{"formula": "Li₃SmSb₂", "sg": "P3̄m1", "case": "Mössbauer signal from 121Sb nuclei", "xc": "r2SCAN", "Sb Mössbauer isomer shift with respect to InSb [mm/s]": 1.65, "quadrupolar coupling constant at the Sb nucleus [mm/s]": -0.40, "EFG tensor eigenvalue V_zz for Sb [×10²¹ V/m²]": 0.91, "quadrupole asymmetry parameter for antimony": 0.00}
{"formula": "Cs2K2CdSb2", "sg": "R-3m", "case": "121Sb Mössbauer spectrum", "xc": "r²SCAN+rVV10", "Sb Mössbauer isomer shift with respect to InSb [mm/s]": 0.52, "quadrupolar coupling constant at the Sb nucleus [mm/s]": -6.90, "EFG tensor eigenvalue V_zz for Sb [×10²¹ V/m²]": 15.7, "quadrupole asymmetry parameter for antimony": 0.00}
{"formula": "In₃SbSe₆", "sg": "P2₁/m", "case": "Mössbauer signal from 121Sb nuclei", "xc": "r²SCAN+rVV10", "Sb Mössbauer isomer shift with respect to InSb [mm/s]": -6.37, "quadrupolar coupling constant at the Sb nucleus [mm/s]": 4.50, "EFG tensor eigenvalue V_zz for Sb [×10²¹ V/m²]": -10.3, "quadrupole asymmetry parameter for antimony": 0.18}
{"formula": "Li₄Fe₃Sb(PO₄)₄", "sg": "P1", "case": "Mössbauer signal from 121Sb nuclei", "xc": "r2SCAN", "Sb Mössbauer isomer shift with respect to InSb [mm/s]": -7.13, "quadrupolar coupling constant at the Sb nucleus [mm/s]": 22.25, "EFG tensor eigenvalue V_zz for Sb [×10²¹ V/m²]": -50.7, "quadrupole asymmetry parameter for antimony": 0.57}
{"formula": "HfRh6Sb", "sg": "P4/mmm", "case": "121Sb Mössbauer spectrum", "xc": "r2SCAN", "Sb Mössbauer isomer shift with respect to InSb [mm/s]": 1.80, "quadrupolar coupling constant at the Sb nucleus [mm/s]": 0.02}
{"formula": "Ni₅SbTe₂", "sg": "I4/mmm", "case": "Mössbauer signal from 121Sb nuclei", "xc": "r²SCAN+rVV10", "Sb Mössbauer isomer shift with respect to InSb [mm/s]": 3.43, "quadrupolar coupling constant at the Sb nucleus [mm/s]": 1.28, "EFG tensor eigenvalue V_zz for Sb [×10²¹ V/m²]": -2.92, "quadrupole asymmetry parameter for antimony": 0.00}
{"formula": "BaNi₂SbAs", "sg": "I4mm", "case": "Mössbauer signal from 121Sb nuclei", "xc": "r2SCAN", "Sb Mössbauer isomer shift with respect to InSb [mm/s]": 0.86, "quadrupolar coupling constant at the Sb nucleus [mm/s]": -1.99, "EFG tensor eigenvalue V_zz for Sb [×10²¹ V/m²]": 4.53, "quadrupole asymmetry parameter for antimony": 0.00}
{"formula": "SrAlSb", "sg": "Pnma", "case": "Mössbauer signal from 121Sb nuclei", "xc": "r²SCAN+rVV10", "Sb Mössbauer isomer shift with respect to InSb [mm/s]": 1.13, "quadrupolar coupling constant at the Sb nucleus [mm/s]": -10.43, "EFG tensor eigenvalue V_zz for Sb [×10²¹ V/m²]": 23.8, "quadrupole asymmetry parameter for antimony": 0.35}